We ran r²SCAN on Sb substituting for Se (site 4 of 7) in Pb6Sn2Se7Te (Pm) (1 in 14) and found that its lattice parameter a is 10.68 Å, its unit-cell parameter b is 4.356 Å, its unit-cell edge length c is 10.91 Å, its average distance from the dopant site to its 6 nearest neighbors is 3.116 Å and its relative change in volume per atom is 0.177 %.